PtSr2H4 (space group No. 139), +1% equibiaxial strain in (001) by DFT-HSE06 -> calculated lowest direct bandgap 1.901 eV, strain-induced change in total energy 0.847 meV/atom, average in-plane stress (σxx + σyy)/2 (tensile > 0) 0.902 GPa
ordered Ge0.125Si0.875 (space group No. 115), -3% axial strain in the [001] direction by WC -> atomic volume 20.2 Å³/atom
TiSi3C4 (space group No. 156) by PET-OMAD-S (machine-learned potential) -> VRH shear modulus G 105.1 GPa, Hill-averaged Young's modulus 267.1 GPa, stiffness matrix element C11 391.9 GPa, stiffness matrix element C12 108.9 GPa, stiffness matrix element C13 80.58 GPa, stiffness matrix element C33 427.0 GPa
Pt8Re (space group No. 139) by DFT-HSE06 -> softest optical mode frequency at q = 0 (negative if unstable) 80.12 cm^-1